Calculated properties

When B on Ga's site next to interstitial N in wurtzite GaN (P63mc) (charge 0, Cs symmetry) is calculated with RPBE at r²SCAN's lattice, the nitrogen–nitrogen bond distance in the defect centre is 1.366 angstrom and the smallest bond length r(B–N) at the defect centre is 1.501 angstrom.